Calculations on the Cl-doped Σ19 (116)[1-10] symmetric tilt grain boundary of bcc Mo (interstitial solute, areal density 3.27 nm⁻²) with LAK + Landauer transport (remark: the same calculation in r2SCAN missed its lab check on pure metals' clean boundaries; the solute changed the boundary's structure; may not be converged) yield a change in specific resistance relative to the clean grain boundary of 0.542 fΩ m², an area-normalized resistance of 1.44 fΩ m², a mean electron reflectance of 63.2 % and a G/A (Landauer) of 0.4395 ×10¹⁵ S/m².